First-principles data

* GaAl3P4 (P-43m, no. 215), point defect Ru_Ga, ordered alloy: DD-RSH-CAM nearest-neighbor Ru-P distance (charge state +1) 2.27 Å, off-centre displacement of the Ru atom at charge +1 0.01 Å, nearest-neighbor Ru-P distance (charge state 0) 2.29 Å, off-centre displacement of the Ru atom at charge 0 0.10 Å, nearest-neighbor Ru-P distance (charge state -1) 2.33 Å, off-centre displacement of the Ru atom at charge -1 0.00 Å